First-principles data

OH/H-terminated GaN(101̄0) (OH on every top Ga, H on every top N) with 1.0 OH nm⁻² exchanged for Cl, simulation cell with a 0.99 nm² cross-section parallel to the surface | r²SCAN+rVV10 (remark: from a provisional projection) | bond-averaged Cl-Ga ICOHP for added Cl atoms with Ga coordination number 1: -6.58 eV | ICOBI_avg (Cl–Ga) for added Cl with 1 Cl–Ga bonds: 0.81